Computed values

1. CaAgAs (P-6m2): r2SCAN DOS near EF (about ±0.2 eV) 0.179 states/eV per atom, mean Fermi speed 3.930 10⁵ m/s, Hill-averaged shear modulus GH 25.81 GPa, isotropic Young's modulus in the Voigt–Reuss–Hill (VRH) scheme 67.73 GPa, elastic tensor component C11 131.7 GPa, elastic tensor component C12 75.22 GPa
2. Ag5 Mn1 (Cmmm, orthorhombic): LAK DOS near EF (about ±0.2 eV) 0.310 states/eV per atom, near-EF spin polarization -15.20 %, largest on-site spin moment 4.288 μB
3. Se2 Te1 Ti1 (Pm, monoclinic), ε_[100] = +3.6%, uniaxial: mBEEF (remark: doubtful: the average over energy may be far from the value at the Fermi level itself, and can even change the other way) DOS near EF (about ±0.2 eV) 0.176 states/eV per atom
4. C3 Ge3 Sn4 (R3m, rhombohedral): BEEF-vdW DOS near EF (about ±0.2 eV) 0.329 states/eV per atom
5. Lu2 Ni2 Zn1 (Immm, orthorhombic): HISS DOS near EF (about ±0.2 eV) 0.432 states/eV per atom
6. Au3 Ti2 (Cmcm, orthorhombic), at the lattice parameters of Ti2Pd3: PBEsol DOS near EF (about ±0.2 eV) 0.624 states/eV per atom, near-EF spin polarization 13.94 %, largest on-site spin moment 0.534 μB
7. Bi4 Hf2 Ta3 (Cm, monoclinic), at the lattice parameters of Hf2Ta3Sb4: PBEsol DOS near EF (about ±0.2 eV) 0.574 states/eV per atom
8. Co2 Mo3 Ni1 (P-6m2, hexagonal): r2SCAN DOS near EF (about ±0.2 eV) 1.003 states/eV per atom, near-EF spin polarization -11.66 %, largest on-site spin moment 1.227 μB